Computed values

When TiSi₂(010) [Cmcm]/Ba₃W₂O₉(011̄2) is calculated with r2SCAN+rVV10 with HSE06 band edges (remark: this method failed a lab check: a barrier's change between two metals on one substrate), the electron barrier is 0.46 eV and the hole barrier is 4.47 eV. We ran r2SCAN+rVV10 with HSE06 band edges on tetragonal MoO₂(100)/Lu₂Si₂O₇(110) (remark: this method failed a lab check: a barrier's change between two metals on one substrate) and found that its electron barrier is 3.41 eV and its hole barrier is 3.31 eV. When Ca5Au2 on ZnO(10-10) is calculated with r2SCAN with HSE06 band edges (remark: this method failed its lab check), the electron barrier is -0.11 eV and the hole barrier is 2.61 eV. When a VTc(110)/Cu₂O(110) junction is calculated with r2SCAN+rVV10 (remark: this method failed a lab check: work of separation), the work of separation is 3.29 J/m². When a Tm/Ga₂AsSb(001) Schottky contact is calculated with DFT-r2SCAN, the interface energy is -3.20 J/m². We ran r2SCAN+rVV10 on Rh(111) on MoSi2(101) (molybdenum disilicide structure) (remark: this method failed its lab check) and found that its work of separation is 4.64 J/m², its work of adhesion (at most twice the metal's surface energy) is 4.64 J/m² and its contact angle is 42 degrees. We ran r2SCAN with HSE06 band edges on crystalline Pd₃Ni on Al₂O₃, with 4.5 interfacial O atoms per nm² (remark: a learned potential made the glass; doubtful) and found that its hole barrier is 2.484 eV. We ran a dielectric-dependent hybrid + spin-orbit coupling on the BaGeO₃/SrHfO₃ interface, pseudomorphic on NdScO₃(001) (remark: this method failed a lab check: barrier for electrons) and found that its electron barrier from the first layer into the second is 3.908 eV. When PtZn on 6H-SiC(000-1) is calculated with DFT-r2SCAN, the interface energy is 1.34 J/m². We ran r2SCAN+rVV10 on I4/mmm TiGa3(001) on Pnma TiSi(110) and found that its work of separation is 2.60 J/m², its shortest distance across is 2.42 Å and its contact potential is 0.26 eV. When Si₀.₈Y₀.₂O₁.₃₈N₀.₃₅/GaN is calculated with DFT-r2SCAN (remark: a learned potential made the glass), the insulator density is 2.965 g/cm³ and the insulator's optical permittivity is 2.775. We ran r2SCAN+rVV10 on Pt(111)/tugarinovite-type WO₂(100) (remark: this method failed its lab check) and found that its work of separation is 2.01 J/m², its work of adhesion (at most twice the metal's surface energy) is 2.01 J/m² and its contact angle is 92 degrees.